Task: estimate the transition-state theory on r2SCAN+rVV10 (no better than guessing on published processes) result for the initial uptake of bis(2,4-dimethylpentadienyl)ruthenium after the inhibitor aniline (100 Pa; a layer with a one-molecule gap in each cell wherever it stays) on Ru(0001) (bare) versus SiOCH, represented by methylated amorphous SiO2 with 2.8 Si–CH3 and 1.4 OH per nm² (gas-phase precursor at a pressure of 10 Pa) (remark: this method missed its lab check on sticking probabilities; first steps on ideal surfaces, not a film's selectivity; one patch of a glass that a learned potential made; the slab may have a lower form; this approach missed its lab check on selectivity; uptake on Ru(0001) may be too high; uptake on SiOCH is rough).
Answer: log10 of the uptake rate ratio of Ru(0001) to SiOCH at 150 °C 10.8, log10 of the uptake rate ratio of Ru(0001) to SiOCH at 250 °C 9.5 and log10 of the uptake rate ratio of Ru(0001) to SiOCH at 350 °C 8.7